Calculated properties

Q: What does r2SCAN+rVV10 give for BeHgTe2 (Pna2_1, orthorhombic)?
A: The enthalpy of formation is -0.30 eV atom⁻¹.

Task: estimate the r2SCAN+rVV10 result for HfInNaTeSe6 (C2, monoclinic).
Answer: enthalpy of formation -0.83 eV atom⁻¹